Computed values

With GGA-PBEsol, we obtain for the (11-20) surface of CdZn2S2Se [P3m1] (3.9 Å film) an ionization energy of 5.99 eV.

With rev-vdW-DF2, we obtain for an atomically thin sheet of orthorhombic GeS (number of layers: 4) a cleavage energy Ecl of 0.54 J/m^2.

With GGA-PBE, we obtain for the tetragonal LiCuH₂(110) surface [I4̄2d] (7.5 Å thick film) a film thickness t from the outermost nuclear positions of 6.494 Å and a minimum nearest-neighbour distance of 1.598 Å.

Calculations on monoclinic Ga₂YAl₂N₅ [Cm] with SevenNet-0 (machine-learned potential) yield an average volume per atom of 10.2 Å3/atom.